Calculated properties

cubic K$_3$AsTe$_3$ (P2$_1$3, no. 198) / r2SCAN+rVV10 / formation energy: -0.87 eV per atom
Cu6PtO8 (P-1) / DFT (r2SCAN) / formation energy: -0.69 eV per atom
orthorhombic YZrPd$_2$ (Amm2, no. 38) / DFT (r2SCAN) / formation energy: -0.76 eV per atom
cubic SmTa$_{26}$C$_{27}$ (Fm$\bar{3}$m, no. 225) / DFT (r2SCAN) / formation energy: -0.66 eV per atom
monoclinic Rb$_3$ScBr$_6$ (P2$_1$/c, no. 14) / r2SCAN+rVV10 / formation energy: -2.03 eV per atom
Ag47RhS24 (Amm2) / r2SCANh / formation energy: -0.14 eV per atom
monoclinic samarium dititanate / DFT (r2SCAN) / formation energy: -3.63 eV per atom
SnB3O6 (R3) / DFT (r2SCAN) / formation energy: -2.29 eV per atom
hexagonal KTi5O4 (P63mc) / r2SCAN+rVV10 / formation energy: -2.25 eV per atom
MgIn3As3Te (R3m) / r2SCAN+rVV10 / formation energy: -0.49 eV per atom
AlTiNbO6 (I4) / DFT (r2SCAN) / formation energy: -3.06 eV per atom
Ta4ReSb11O32 (P1), no spin / DFT (r2SCAN) / formation energy: -1.95 eV per atom
monoclinic AgCu$_5$Pt$_6$O$_{12}$ (P2/m, no. 10) / DFT (r2SCAN) / formation energy: -0.62 eV per atom
tetragonal Ta$_2$MoSn (P4/nmm, no. 129) / DFT (r2SCAN) / formation energy: 0.01 eV per atom
monoclinic TlNb$_3$O$_8$ (P2$_1$/m, no. 11) / DFT (r2SCAN) / formation energy: -2.66 eV per atom
ErCoSi (P4/nmm) / DFT (r2SCAN) / formation energy: -0.74 eV per atom